DFT results

Compound & Symmetry & Theory & Density [g/cm³] & Energy above competing phases [meV/atom] \\
\hline
Ruddlesden-Popper Sr$_{3}$Fe$_{2}$O$_{6}$ & I4/mmm & r2SCAN+U & 5.14 & -19 \\